Calculated properties

## Zr5Sn3C (P6_3/mcm)
r2SCAN meta-GGA results
formation energy: -0.8 eV per atom

## Fe8PdGa7Te8O48 (C2)
HSE06 hybrid DFT results
formation energy: -1.3 eV per atom

## TaVO5 (Pnma)
r2SCAN meta-GGA results
formation energy: -2.8 eV per atom

## AgIn2PSe2 (I-4m2)
r2SCAN+rVV10 results
formation energy: -0.4 eV per atom